First-principles data

Within RPBE, N/θ-TaN(0001) (single adatom, clean Ta-terminated surface) (remark: the same calculation in r2SCAN+rVV10 missed its lab check on barriers) is found to have a hopping diffusion barrier in the easiest direction of 0.554 eV.
a single W_ad on W-substituted Mo(110) (top-layer W atomic fraction 0.25) was studied in RPBE (remark: not checked against measurements; the added element's arrangement is assumed), where its hopping diffusion barrier in the easiest direction equals 0.752 eV.
Within DFT-PBEsol, a single Ru adatom on the W(110) surface alloy with 25 at.% Pd in the outermost layer (remark: not checked against measurements; the added element's arrangement is assumed) is found to have a hopping diffusion barrier in the easiest direction of 1.464 eV and a barrier for exchange with a surface atom of 1.646 eV.
Within RPBE, a single Mo adatom on a single pseudomorphic layer of Ti on Ta(110) (remark: not checked against measurements; the added element's arrangement is assumed) is found to have a hopping diffusion barrier in the easiest direction of 0.382 eV and a barrier for exchange with a surface atom of 0.822 eV.
Cu adatom (single) on Cu(111), top layer Cu_3Cr in composition was studied in r2SCAN+rVV10 (remark: not checked against measurements; the added element's arrangement is assumed), where its hopping diffusion barrier in the easiest direction equals 0.439 eV.
Within r2SCAN+rVV10, a single Au adatom on the Ir(111) surface (remark: this method missed its lab check on barriers) is found to have a hopping diffusion barrier in the easiest direction of 0.172 eV.
an adsorbed Cu monomer on compressively strained Rh(111) (3%, biaxial) was studied in r2SCAN+rVV10 (remark: not checked against measurements; the slab's magnetism may be an artefact), where its hopping diffusion barrier in the easiest direction equals 0.110 eV.
Within r2SCAN+rVV10, a single Cl adatom on bare TiN(111), ending in Ti (remark: this method missed its lab check on barriers; the program warned about an electronic state; the slab's magnetism may be an artefact) is found to have a hopping diffusion barrier in the easiest direction of 0.340 eV.
a single Mo adatom on the Nb(110) surface was studied in DFT-PBEsol (remark: the same calculation in r2SCAN+rVV10 missed its lab check on barriers), where its hopping diffusion barrier in the easiest direction equals 0.441 eV.
Within RPBE, a single Nb adatom on the Co(0001) surface (remark: the same calculation in r2SCAN+rVV10 missed its lab check on barriers) is found to have a hopping diffusion barrier in the easiest direction of 0.267 eV.
a single Mn adatom on the Ru(0001) surface was studied in r2SCAN+rVV10 (remark: this method missed its lab check on barriers), where its hopping diffusion barrier in the easiest direction equals 0.154 eV.
Within RPBE, an isolated Pt adatom on a monolayer of Ag grown pseudomorphically on Pt(111) (remark: not checked against measurements; the added element's arrangement is assumed) is found to have a hopping diffusion barrier in the easiest direction of 0.060 eV.
Within r2SCAN+rVV10, an isolated Cl adatom on single-layer WSe₂ (remark: this method missed its lab check on barriers) is found to have a hopping diffusion barrier in the easiest direction of 0.130 eV.